tetragonal MgZnTe$_{2}$ [P$\bar{4}$m2, #115], neutral zinc vacancy | DFT-r2SCAN | vacancy-induced change in total magnetic moment 0.00 μB